First-principles data

Task: estimate the transition-state theory on rev-vdW-DF2//r²SCAN+rVV10 result for tricarbonyl(trimethylenemethane)ruthenium adsorbed on a full inhibitor layer of aniline (bound by aniline → C6H6N* + ½ H2; 3.5 per nm²), less one molecule per cell, on W(110), with half a layer of O in threefold hollows (2×1) (1.70 nm² cell, gas at 10 Pa) (remark: not checked against measurements; with estimated vibrations).
Answer: log10 of the equilibrium fractional coverage of the molecular (non-dissociated) precursor state at 250 °C, ignoring its reactions -6.5

Q: What does transition-state theory on r²SCAN+rVV10 give for (cyclopentadienyl)tris(dimethylamido)hafnium adsorbed on a full inhibitor layer of 1-octanethiol (bound by OctSH → C8H17S* + ½ H2; 5.7 per nm²) on bare Ru(0001) surface (lateral cell area 1.57 nm², under 10 Pa of gas) (remark: not checked against measurements; with estimated vibrations)?
A: The log10 of the equilibrium fractional coverage of the molecular (non-dissociated) precursor state at 250 °C, ignoring its reactions is -11.1.

Q: What does transition-state theory on rev-vdW-DF2//r²SCAN+rVV10 give for bis(ethylbenzene)molybdenum adsorbed on α-cristobalite SiO2(101) with 4.9 Cl per nm² (1.63 nm² cell, gas at 10 Pa) (remark: not checked against measurements)?
A: The log10 of the equilibrium fractional coverage of the molecular (non-dissociated) precursor state at 250 °C, ignoring its reactions is -9.4.

Task: estimate the transition-state theory on ωB97M-V//r²SCAN+rVV10 result for diethylzinc adsorbed on amorphous HfO2 with 6.7×10¹⁴ OH/cm² (lateral cell area 1.19 nm², under 10 Pa of gas) (remark: not checked against measurements; one patch of a glass that a learned potential made).
Answer: log10 of the equilibrium fractional coverage of the molecular (non-dissociated) precursor state at 250 °C, ignoring its reactions -3.2

Q: What does transition-state theory on rev-vdW-DF2//r²SCAN+rVV10 give for bis(2,4-dimethylpentadienyl)ruthenium adsorbed on a full inhibitor layer of butanethiol (bound by BuSH → C4H9S* + ½ H2; 6.1 per nm²), less one molecule per cell, on bare Cu(111) surface (lateral cell area 1.48 nm², under 10 Pa of gas) (remark: not checked against measurements; with estimated vibrations)?
A: The log10 of the equilibrium fractional coverage of the molecular (non-dissociated) precursor state at 250 °C, ignoring its reactions is -10.8.

Task: estimate the transition-state theory on optB88-vdW//r²SCAN+rVV10 result for H2 adsorbed on β-Si3N4(0001) with 6.0 OH and 6.0 NH per nm², carrying the product of O-H* + Ru(EtCp)(NC4H4) → O-Ru(EtCp)* + pyrrole (lateral cell area 1.50 nm², under 10 Pa of gas) (remark: not checked against measurements; the slab has a lower form).
Answer: log10 of the equilibrium fractional coverage of the molecular (non-dissociated) precursor state at 250 °C, ignoring its reactions -6.0

Task: estimate the transition-state theory on rev-vdW-DF2//r²SCAN+rVV10 result for bis(ethylcyclopentadienyl)ruthenium adsorbed on a full inhibitor layer of 3-hexyne (bound by hexyne + H* → C6H11*; 3.1 per nm²) on TiN(111), with a full layer of O in the places of the next N, and H on one O in three (1.62 nm² cell, gas at 10 Pa) (remark: not checked against measurements; with estimated vibrations).
Answer: log10 of the equilibrium fractional coverage of the molecular (non-dissociated) precursor state at 250 °C, ignoring its reactions -9.6

Q: What does transition-state theory on r²SCAN+rVV10 give for MoO2Cl2 adsorbed on a full inhibitor layer of (dimethylamino)trimethylsilane (bound by SiMe3(NMe2) + H* → SiC3H9* + C2H7N; 3.3 per nm²) on Si0.5Ge0.5(100) with Si–Ge dimers each carrying OH on the Si and H on the Ge, the OH alternating sides along the row (lateral cell area 1.22 nm², under 10 Pa of gas) (remark: not checked against measurements; one random arrangement of the alloy; with estimated vibrations)?
A: The log10 of the equilibrium fractional coverage of the molecular (non-dissociated) precursor state at 400 °C, ignoring its reactions is -10.2.

Task: estimate the transition-state theory on optB88-vdW//r²SCAN+rVV10 result for trimethylindium adsorbed on a full inhibitor layer of (dimethylamino)trimethylsilane (bound by SiMe3(NMe2) + H* → SiC3H9* + C2H7N; 2.7 per nm²), less one molecule per cell, on amorphous Al2O3 with 7.2 OH per nm² (1.11 nm² cell, gas at 10 Pa) (remark: not checked against measurements; one patch of a glass that a learned potential made; the slab has a lower form; with estimated vibrations).
Answer: log10 of the equilibrium fractional coverage of the molecular (non-dissociated) precursor state at 250 °C, ignoring its reactions -2.8

Task: estimate the transition-state theory on optB88-vdW//r²SCAN+rVV10 result for (cyclopentadienyl)indium adsorbed on a full inhibitor layer of (dimethylamino)trimethylsilane (bound by SiMe3(NMe2) → SiC5H14N* + ½ H2; 2.0 per nm²), less one molecule per cell, on bare Mo(110) surface (lateral cell area 1.54 nm², under 10 Pa of gas) (remark: not checked against measurements; with estimated vibrations).
Answer: log10 of the equilibrium fractional coverage of the molecular (non-dissociated) precursor state at 250 °C, ignoring its reactions 0.0

Q: What does transition-state theory on rev-vdW-DF2//r²SCAN+rVV10 give for H2O adsorbed on a full inhibitor layer of ethanol (bound by EtOH + OH* → C2H5O* + H2O; 3.4 per nm²) on amorphous MoO3 with 4.1 OH/nm² (model of the native oxide on Mo) (lateral cell area 1.46 nm², under 10 Pa of gas) (remark: r2SCAN+rVV10 missed its lab check on layers' densities and losses; one patch of a glass that a learned potential made)?
A: The log10 of the equilibrium fractional coverage of the molecular (non-dissociated) precursor state at 250 °C, ignoring its reactions is -9.3.